First-principles data

compound	symmetry	functional	result
Y4C4I3	C2/m	r2SCAN+rVV10	spin polarization of the current (negative for minority spin) 0.0 %; rms group velocity of electrons at the Fermi energy 6.22 10⁵ m/s; minimum plasma frequency over all directions 0.19 eV; ρλ product 38.2 10⁻¹⁶ Ω m²; product of bulk resistivity and mean free path along the most favourable axis 15.7 10⁻¹⁶ Ω m²; largest plasma energy ħω_p along any direction 4.55 eV
ThTe3	P21/m	HSE	calculated minimum direct band gap 1.11 eV